Computed values

PBEsol ΔSCF on r2SCAN+rVV10 geometries gives an N atom (in C4H12NSi; bonded to H, C and Si, and to Ti of the surface) of the adsorbed product of the step SiH2(NHtBu)2 → SiH2(NHtBu)* + NHtBu* on bare TiN(100) (coverage 0.86 per nm²) (remark: its lab check passed, but had no case like this; the program warned about the relaxation's electronic state; the product may have lower forms; the hole is probably overscreened in this small cell) a core-level N 1s binding energy (from the Fermi level, calibrated to one measured line) of 399.73 eV and a core-level N 1s binding-energy shift (relative to the substrate's own line) of 2.30 eV.

DFT-HSE06 gives a C(N)-B(N) pair in h-BN (P6_3/mmc) (at the measured lattice, charge 0, spin 1/2, about C1 symmetry, nucleus: B with 2 N at 1.43 to 1.45 Å and 1 C at 1.54 Å, 2.56 Å from the atom with the most spin) (remark: in a test radical the isotropic part was over 25% off the all-electron value) an isotropic ¹¹B hyperfine coupling a of 11.7 MHz and an axial ¹¹B hyperfine coupling b (A∥ = a + 2b) of 2.02 MHz.

DFT-r2SCAN predicts that O interstitial near the o-HfO2(100)/a-SiO2 interface (0.1 Å into the orthorhombic HfO2 from interface 1, bonded to 4 Hf at charge +1, bonded to 3 Hf at charge -2) (remark: one site in one model; the defect moves or rebonds away from this site; its depth differs with its charge; the same calculation in HSE06 missed its lab check) has an effective correlation energy U (charge 0) of 1.55 eV and an effective correlation energy U (charge -1) of -1.16 eV.

PBEsol on HSE06 geometries predicts that a V(O)-Mg(Hf) pair in ferroelectric orthorhombic HfO2 (charge -1, spin 1/2, on the O site with 3 Hf at a mean 2.10 Å, about C1 symmetry, nucleus: O with 2 Hf at 2.00 to 2.08 Å and 1 Mg at 2.12 Å, 3.18 Å from the atom with the most spin) (remark: the electron may be partly the host's own) has an isotropic ¹⁷O hyperfine coupling a of -22.0 MHz, an axial ¹⁷O hyperfine coupling b (A∥ = a + 2b) of -2.71 MHz and a net spin on the atom (in its Voronoi cell) of 0.039 electrons.

DFT-r2SCAN gives an O atom (bonded to 1 Ga and 2 Zn; 3.54 Å from the defect) at an O vacancy (charge 0; the missing O was bonded to 2 Ga and 2 Zn; nearest metals Zn at 2.1 Å, Ga at 2.2 Å, Ga at 2.2 Å, Zn at 2.3 Å and Ga at 3.5 Å) in amorphous Ga-Zn oxide (Ga:Zn = 2:1) (remark: not checked against measurements; a learned potential made the glass; with the core hole its sign may differ) an initial-state O 1s binding-energy shift (relative to its element's mean in the defect-free film) of -0.60 eV and an initial-state O 1s binding-energy shift (relative to the same atom without the defect) of -0.30 eV.

rev-vdW-DF2 gives the band of the bend of OH bonded to Si (the lower in wavenumber of 2 such; 3 modes per cell) at the reacting site before the step O-H* + O-Ru(C5H5)* → (O)2Ru* + CpH (earlier: RuCp2 binds at O-H and loses Cp as CpH) on amorphous SiO2 surface with 4.1 OH groups per nm² (1.5 nm² cell) (remark: not checked against measurements; one small patch, and a learned potential made the glass) an infrared intensity (per cell, field normal to the surface) of 71 km/mol.

DFT-HSE06 predicts that interstitial H in amorphous In-W oxide (In:W = 14:1) (Fermi level at the conduction band minimum, against ½H2) (remark: a learned potential made the glass; not checked against measurements; single trapped electrons weren't searched, and may be lower in hybrids; some of its traps are shallow in r2SCAN, and may ionise in a larger cell) has a standard deviation over sites of the formation energy (charge -1) of 0.39 eV.

r2SCAN molecular dynamics predicts that one impact of a neutral 25 eV Ne atom on rearranged form of amorphous Si3N4 with F and NH (incident along the normal, aimed at a point 0.1 Å from the highest Si atom, on a line that passes 0.69 Å from F 0.6 Å above the top and 0.10 Å from Si 0.8 Å below the top, slab at 0 K, depths below the host's highest atom, negative above it) (remark: one trajectory, not a mean; a learned potential made the glass) has a distance from the projectile to its nearest atom (at 31.6 fs) of 1.79 Å, a distance from the projectile to its nearest atom (at 40.6 fs) of 2.16 Å, a distance from the projectile to its nearest atom (at 49.6 fs) of 1.90 Å, a distance from the projectile to its nearest atom (at 64.6 fs) of 1.90 Å and a distance from the projectile to its nearest atom (at 87.1 fs) of 3.08 Å.

r2SCAN + transition-state theory gives interstitial hydrogen in amorphous indium aluminum zinc oxide (In:Al:Zn = 3:1:2) (154-atom sample no. 3) (remark: a learned potential made the glass; not checked against measurements) a ratio of the proton's diffusivity to the deuteron's (at 100 °C) of 1.5, a ratio of the proton's diffusivity to the deuteron's (at 200 °C) of 1.4, a ratio of the proton's diffusivity to the deuteron's (at 300 °C) of 1.4 and a ratio of the proton's diffusivity to the deuteron's (at 400 °C) of 1.3.

DFT-r2SCAN gives an O atom (bonded to 2 In and 2 Zn; 2.88 Å from the defect) at an O vacancy (charge 0; the missing O was bonded to 3 In and 1 Zn; nearest metals In at 2.2 Å, In at 2.3 Å, Zn at 2.4 Å, Zn at 3.2 Å and Zn at 3.2 Å) in amorphous In-Ga-Zn oxide (In:Ga:Zn = 2:1:3) (remark: such values missed their lab check; a learned potential made the glass; it may ionize in a larger cell; includes a lasting rearrangement of the glass) a quadrupole coupling C_Q of ¹⁷O of 3.73 MHz and a field-gradient asymmetry η of 0.55.

optB88-vdW//rev-vdW-DF2 predicts that Ni(CH2CHCH2)2 at Ni-terminated Ni2Si(100) (δ phase, b < a < c axis convention) precovered by 6.7 CH3 per nm² (1.05 nm² cell) (remark: the same calculation in rev-vdW-DF2 missed its lab check on clean surfaces; it binds differently on the clean surface) has a change in adsorption energy from the clean surface (positive if weaker) of 2.26 eV.

HSE06 on r2SCAN geometries predicts that germanium on the phosphorus sublattice at the B-core 30° Shockley partial dislocation in BP (F-43m) (Burgers vector 1/6⟨112⟩, line along ⟨110⟩, glide plane (111), core structure: glide set, with its core atoms paired along the line, one defect per 12.8 Å of line) (remark: not checked against measurements; includes the potential of a charged line, which depends on the cell) has a transition level above the bulk valence band (+1/0, at the core) of 0.19 eV and a transition level above the bulk valence band (0/-1, at the core) of 0.57 eV.

a mean-field microkinetic model on RPBE//rev-vdW-DF2 (worse than guessing on published processes) gives thermal ALD of Mo on Mo(321) from Mo(C6H6)2, then O2 (doses: 10 Pa for 2 s then 100 Pa for 10 s, with 5 s purges) (remark: this model missed its lab check; the growth of metal is probably false, as such processes give oxides; every site acts as a step edge in the model; the precursor already loosens a ligand as it lands; the model has no sink for the precursor's carbon, so any that stays limits growth; saturation is unsure, as dense layers rebuild the surface; self-limited growth; the outcome rests on a by-product's vapour pressure, which is very unsure) a net Mo growth per cycle (300 °C) of 3.2 atoms/nm².

harmonic transition-state theory on RPBE//rev-vdW-DF2 predicts that the reaction cyclo[CH(O)CHCHCHCH]* → CHCHCHCHCHO* on Pt(111) has a log10 of the forward rate constant in s⁻¹ (200 °C) of 5.0, a log10 of the forward rate constant in s⁻¹ (300 °C) of 6.5, a log10 of the forward rate constant in s⁻¹ (400 °C) of 7.6 and a log10 of the backward rate constant in s⁻¹ (300 °C) of 1.6.

rev-vdW-DF2 predicts that TiCl4* + SiH3* → TiCl3* + SiH3Cl* on Si/Ti-terminated C54-phase TiSi2(131), indexed in the a < b < c setting (remark: the saddle has no imaginary mode on a rigid slab; the barrier may be too low, as DFT didn't follow the whole path) has a Ti-Cl distance in the transition state (breaking bond) of 3.33 Å, a Cl-Si distance in the transition state (forming bond) of 2.34 Å, a net Bader charge on the adsorbate in the transition state of -1.03 e and a zero-point correction to the forward barrier of -0.01 eV.

LAK on r2SCAN geometries predicts that an O atom (bonded to 2 Ga and 1 Zn; 1.96 Å from the defect) at an O vacancy (charge +2; the missing O was bonded to 2 Ga and 1 Zn; nearest metals Ga at 2.0 Å, Ga at 2.1 Å, Zn at 2.5 Å, Ga at 3.3 Å and Ga at 3.4 Å) in amorphous oxide of Ga and Zn in the atomic ratio 1:1 (remark: such values missed their lab check; a learned potential made the glass) has a quadrupole coupling C_Q of ¹⁷O of 6.20 MHz.

HSE06 on r2SCAN geometries gives an O atom (bonded to 3 Ga; 3.26 Å from the defect) at interstitial H (charge +1; as a hydroxyl; nearest metals Ga at 2.3 Å, Ga at 2.6 Å, Ga at 2.8 Å, Ga at 2.8 Å and Ga at 2.8 Å) in amorphous oxide of In and Ga in the atomic ratio 1:5 (remark: such values missed their lab check; a learned potential made the glass) a quadrupole coupling C_Q of ¹⁷O of 6.18 MHz.

DFT-PBEsol predicts that wurtzite AlN with Mg on 25% of the cation sites and W on 8.33% of the cation sites (stress-free, one quasi-random Al32Mg12W4N48 cell, lowest unconstrained path found for polarization reversal in 48 formula units) (remark: not checked against measurements) has a switching barrier of 76.2 meV per formula unit.

r2SCAN+rVV10 gives initially bare Ir(100), after adsorbing 6.8 I per nm² (1.18 nm² cell) (remark: from a provisional projection) a mean I-Ir ICOHP (added I bonded to 2 Ir) of -2.17 eV and a mean I-Ir bond order ICOBI (added I bonded to 2 Ir) of 0.39.

HISS + transition-state theory with a kT/h prefactor predicts that a Si dangling bond (backed by two Si and one Ge, a centre of the Pb family) near the interface of SiO2 layer on Si0.5Ge0.5(001) strained to match silicon in-plane (0.9 Å into the Si0.5Ge0.5 from interface 1, total charge 0, reaction: Si-H → bare Si + H in a nearby bond) (remark: one path at one site in one model; more than one step, with one saddle converged; the same calculation in HSE06 missed its lab check) has a log10 of the zero-point-corrected forward rate per second (at 125 °C) of -22.4 and a log10 of the zero-point-corrected forward rate per second (at 400 °C) of -7.7.

optB88-vdW//rev-vdW-DF2 predicts that CH3CH2CH* → CH3CH2C* + H* on Al/Cu-terminated η2-CuAl(001) (axes b < c < a) (remark: the same calculation in rev-vdW-DF2 missed its lab check) has an activation barrier from the adsorbed reactant of 1.73 eV.

harmonic transition-state theory on rev-vdW-DF2 gives the reaction AlCl* + H* → Al* + HCl* on Al/Cu-terminated θ-CuAl2(101) (remark: this method missed its lab check on barriers) a log10 of the forward rate constant in s⁻¹ (200 °C, per site at unit coverages) of -4.1, a log10 of the forward rate constant in s⁻¹ (300 °C, per site at unit coverages) of -1.1, a log10 of the forward rate constant in s⁻¹ (400 °C, per site at unit coverages) of 1.1 and a log10 of the backward rate constant in s⁻¹ (300 °C, per site at unit coverages) of 11.5.

HSE06 ΔSCF on r2SCAN+rVV10 geometries predicts that an Al atom (in C2H6Al; bonded to 2 C, and to 2 O of the surface) of the adsorbed product of the step O-H* + AlMe3 → O-AlMe2* + CH4 on GaAs(110) with one OH on each surface Ga atom and one H on each surface As atom (coverage 0.74 per nm²) (remark: not checked against measurements; the surface is metastable, as it has a lower form; the product may have lower forms) has a core-level Al 2p3/2 binding-energy shift (relative to Al bonded to 3 C in gaseous AlMe3) of -2.22 eV.

r2SCAN on HSE06 geometries predicts that a Mn(Ga)-Mg(Ga) pair in wurtzite GaN (P6_3mc) (charge +1, spin 1, about Cs symmetry, nucleus: Mn with 4 N at 1.76 to 1.82 Å, part of the defect and with the most spin) (remark: transition-metal guests' couplings missed their lab check; the orbital term is left out, and may be large) has an isotropic ⁵⁵Mn hyperfine coupling a of -57.8 MHz and an axial ⁵⁵Mn hyperfine coupling b (A∥ = a + 2b) of 10.6 MHz.

r2SCAN+rVV10 predicts that one Kr atom in La2Si2O7 in non-crystalline form (at one cell's lowest site, centred 1.35 Å from the nearest atom of the undisturbed glass, closest contact Kr to O 3.02 Å) (remark: not checked against measurements; a learned potential made the glass; bonds of the glass change; counted from a lower form of the glass) has a solution energy (from the free gas, negative if bound) of 0.33 eV and a zero-point correction to the solution energy of 0.02 eV.

HSE06-D3(BJ)//r2SCAN+rVV10 gives the reaction SiH2(g) + H* → SiH3* (insertion in a surface bond) at a surface In atom on InN(0001) with adsorbed H (H on three top atoms in four, 1.30 nm² cell) (remark: not checked against measurements; a structure isn't fully relaxed) an adsorption energy before reaction (negative if bound) of -2.19 eV and a reaction energy (from the separated reactants to the product, at the best site found) of -3.23 eV.

r2SCAN+rVV10 gives the reaction 1/2 S2(g) → S(surface) on ZrN(100) slab, initially bare, with S surface coverage of 1.2 atoms per square nanometre (0.84 nm² cell) (remark: not checked against measurements) a mean reaction energy (from zero up to this coverage) of -2.66 eV.

r2SCAN ΔSCF on r2SCAN+rVV10 geometries predicts that a Cl atom (in Cl4Ta; bonded to Ta; accepting an H bond from O; one of 4 alike) of the adsorbed product of the step O-H* + TaCl5 → O-TaCl4* + HCl on amorphous Ta2O5 with a surface OH density of 4.7 nm⁻² (coverage 0.79 per nm²) (remark: not checked against measurements; one small patch, and a learned potential made the glass; the surface is metastable, as it has a lower form; the product may have lower forms) has a core-level Cl 2p3/2 binding-energy shift (relative to Cl bonded to Ta in gaseous TaCl5, a mean over 5 such atoms) of -2.30 eV, an initial-state part of the Cl 2p3/2 shift (relative to Cl bonded to Ta in gaseous TaCl5, a mean over 5 such atoms) of -1.47 eV and a final-state (screening) part of the Cl 2p3/2 shift (relative to Cl bonded to Ta in gaseous TaCl5, a mean over 5 such atoms) of -0.83 eV.

PBEsol on HSE06 geometries predicts that a V(O)-V(O) pair in beta-Ga2O3 (C2/m) (charge +1, spin 1/2, on the O site with 3 Ga at a mean 1.91 Å and the O site with 3 Ga at a mean 1.87 Å, about C1 symmetry, nucleus: Ga with 5 O at 1.91 to 2.04 Å, 3.34 Å from the atom with the most spin) (remark: this charge is never the stable one) has a quadrupole coupling eQVzz/h of ⁶⁹Ga of 28.8 MHz and a net spin on the atom (in its Voronoi cell) of 0.095 electrons.

TASK gives a near-interface H_i at the GaN(1-100)/SiO2 interface (1.9 Å into the amorphous SiO2 from interface 2, bonded to 1 O at charge +1, bonded to 1 Si at charge -1) (remark: one site in one model; its depth differs with its charge; the same calculation in HSE06 missed its lab check) a transition level above valence band of GaN (+1/-1) of 2.35 eV.

DFT-HSE06 gives Ba(Al) in YAl3N4 (Cm) (an ordered alloy, on the 2a site with 4 N neighbours at a mean 1.96 Å) (remark: the host's gap may be too narrow; not checked against measurements) a transition level above valence band (0/-1) of 0.63 eV and a transition level below conduction band (0/-1) of 3.10 eV.

DD-r2SCAN predicts that Pd(Zr) in m-ZrO2 (net spin 1 μB at charge -3 and 0 μB at charge -4) (remark: it has rearranged away from the named sites; a lower electronic state was found; one vibration describes it poorly; such values missed their lab check) has a Huang Rhys factor (charge -3, from the geometry of charge -4) of 84, an effective phonon energy (charge -3, along the -3/-4 configuration coordinate) of 21 meV, a Huang Rhys factor (charge -4, from the geometry of charge -3) of 70 and an effective phonon energy (charge -4, along the -3/-4 configuration coordinate) of 22 meV.